r2SCAN+rVV10 with HSE06 band edges predicts that the YScO3(001) [Pnma]/Si3N4(10-10) [P6_3/m] interface has a valence offset (film less substrate) of -1.76 eV and a conduction offset (film less substrate) of -1.24 eV.

r2SCAN+rVV10 with HSE06 band edges predicts that the MgNb2O6(100) [Pbcn]/ZnGa2O4(111) [Fd-3m] interface has a valence offset (film less substrate) of -1.63 eV and a conduction offset (film less substrate) of -0.86 eV.

r2SCAN+rVV10 gives the AlN(0001)B [P6_3mc]/6H SiC(0001)A interface, lattice match 3 (remark: this method missed its lab check) a valence offset (film less substrate) of -2.24 eV and a conduction offset (film less substrate) of 0.30 eV.

r2SCAN+rVV10 with dielectric-dependent hybrid r2SCAN band edges predicts that F-43m ZnS(110) on F-43m CuBr(110) (remark: not checked against measurements) has a valence offset (film less substrate) of -0.99 eV and a conduction offset (film less substrate) of 0.29 eV.

r2SCAN+rVV10 with HSE06 band edges predicts that the AlP(110) [F-43m]/InGaN2(100) [Pmc2_1] [wurtzite (11-20)] interface has a valence offset (film less substrate) of 0.60 eV and a conduction offset (film less substrate) of 1.27 eV.

r2SCAN+rVV10 with HSE06 band edges gives the AlInP2(100) [P-4m2] [zincblende (110)]/CaSnO3(001) [Pnma] interface a valence offset (film less substrate) of 2.74 eV and a conduction offset (film less substrate) of 0.72 eV.

r2SCAN+rVV10 with HSE06 band edges predicts that the GeAsSe(001) [Pnna]/Ca4Sb2O(001) [I4/mmm] interface has a valence offset (film less substrate) of -1.71 eV and a conduction offset (film less substrate) of -0.80 eV.

r2SCAN+rVV10 with HSE06 band edges gives the SrZrO3(010) [Pnma]/Al2O3(100) [C2/m] interface a valence offset (film less substrate) of -0.13 eV and a conduction offset (film less substrate) of -1.47 eV.